First-principles data

At the rev-vdW-DF2 level, breakdown of CHCHCC already adsorbed on molybdenum (321) into C2H2* and C2* (remark: this method missed its lab check) shows an energy barrier for the surface reaction from the adsorbed initial state of 0.76 eV.
At the RPBE//rev-vdW-DF2 level, the reaction Rh(CH3C(O)CHC(CH2)O)(acac)2* → Rh(acac)2* + CH3C(O)CHC(CH2)O* on Rh(111) precovered with 15.9 Si per nm² (1.57 nm² cell, acac: acetylacetonate) (remark: the saddle has no imaginary mode on a rigid slab; the saddle is mainly another motion than the bond's breaking) shows an energy barrier for the surface reaction from the adsorbed initial state of 0.07 eV and a reverse activation energy relative to the separately adsorbed products of 2.12 eV.
According to RPBE//rev-vdW-DF2, the reaction Ru(CH2C(CH)CH2)(CO)3* → Ru(CO)3* + CH2C(CH)CH2* on Ru(10-15) (remark: the barrier may be too low, as DFT didn't follow the whole path) has an energy barrier for the surface reaction from the adsorbed initial state of 0.58 eV.